Computed values

With HSE06 hybrid DFT, we obtain for Cr<sub>Cd</sub> in sphalerite-type cadmium(II) telluride (remark: this method missed its lab check on levels) a zero-phonon line for hole capture in charge state -1 of 1.29 eV, a relaxation energy for hole capture in charge state -1 of 0.15 eV, an average vibrational quantum for hole capture by a center of charge -1 of 17 meV, a Huang–Rhys factor (lower bound) for hole capture in the -1 charge state of 9.3, a classical hole capture barrier (q = -1) of 2.08 eV and a PL peak position for radiative hole capture by the -1 charge state of 1.13 eV.